DFT results

| crystal | space group | case | functional | volume [A^3/atom] |
|---|---|---|---|---|
| NiSi4Ti | C2/m, No. 12 | - | DFT-LDA | 14 |
| ordered ZnGa0.5Al0.5 | C2/m, No. 12 | pressure: 12 GPa | GGA-PBEsol | 14 |